DFT results

LiMgGa in P3̄m1, #164
functional: DFT (r2SCAN)
magnetization M: 0.00 Bohr magnetons per atom

Rb3LuGe3O9 in P63/mmc
functional: DFT (r2SCAN)
magnetization M: 0.00 Bohr magnetons per atom